DFT results

Formula & Space group & System & Theory & Mean separation of the defect's nitrogen atom from 4 neighbouring zinc atoms [Å] \\
\hline
wurtzite zinc monoxide & P6$_3$mc & V$_{\mathrm{O}}$–N$_{\mathrm{O}}$ center, charge +1, Cs symmetry & RPBE at r²SCAN's lattice & 1.907 \\